{"formula": "diamond cubic Si", "sg": "Fd-3m", "xc": "SCC-DFTB (tight binding)", "energy relative to the lonsdaleite structure [meV/atom]": -9.98}
{"formula": "Ge-III", "xc": "LDA", "energy relative to the lonsdaleite structure [meV/atom]": 89.25}